Computed values

Mg3ZnTe4 in Cmmm | PET-MAD-S 1.6 (machine-learned potential) | volume: 26.0 Å³/atom
YGe₂SbTe₅ in P3m1, P3m1 order with 30% unlike pairs | rVV10 | volume: 32.2 Å³/atom